Calculated properties

| compound | symmetry | system | method | remark | result |
|---|---|---|---|---|---|
| Ag2Ga2STe3 | C2 | neutral Ag vacancy, 32-atom cell | r2SCAN meta-GGA | - | average outward movement of the atoms coordinating the defect site -0.167 Å; maximum change in position of a host atom 0.239 Å |
| Ca2Cr3O8 | C2/m | neutral O vacancy (site 2 of 3), 26-atom supercell, referenced to the pure elements | r2SCAN meta-GGA | - | formation enthalpy 3.12 eV |
| LaAuS2 | Pnnm | Te substituting for S, 1 in 16 | DFT (PBEsol) | - | computed largest energy gap near the Fermi level 1.070 eV; computed electronic gap between occupied and empty levels 1.070 eV |
| ZrRh5Al4 | - | (101)-oriented slab, approximately 9 Å thick, indexed in the unit cell of the ordered structure | DFT (PBEsol) | - | E_vac − EF 3.99 eV |
| delta-Al3Ni2 | P-3m1 | Cu on the Ni site, on 1 of 18 sublattice sites | DFT (PBEsol) | - | density of states within about 0.4 eV of the Fermi energy 0.266 states/eV per atom |
| (010) YO2 surface | C2/m | film thickness 9.3 Å | vdW-DF2 | doubtful: it includes the strain energy of another functional's geometry | γ_surf 1.47 J/m² |
| Pd8CuIn2 | C2/m | (100) surface, 6.7 Å film | HSE06 hybrid DFT | - | density of states within about 0.2 eV of the Fermi energy 0.391 states/eV per atom |
| CsK2ScP2O8 | P-3m1 | neutral H interstitial, 28-atom cell | r2SCAN+rVV10 | doubtful | total spin moment ms of the cell 1 μB |